Simulation summary

| Crystal | Case | Theory | Remark | Initial mean ICOHP of the Si–C back bonds that survive modification, for surface Si that ends up lifted and bonded to 3 added F [eV] | ⟨ICOHP⟩ of intact Si–C back bonds after modification (lifted surface Si carrying 3 added F) [eV] |
|---|---|---|---|---|---|
| 4H-SiC(0001), with one H on each top Si atom, after adsorbing 6.1 HF per nm² | surface unit cell of 0.98 nm² | r2SCAN+rVV10 | a rebuilt layer, which a real surface needn't reach; from a provisional projection; on the hexagonally stacked one of this polytype's two terraces | -7.02 | -7.56 |